DFT results

According to DFT-PBE, ordered Zr1.5Ti0.5N (space group #38) has a volume of 15.2 Å³ per atom.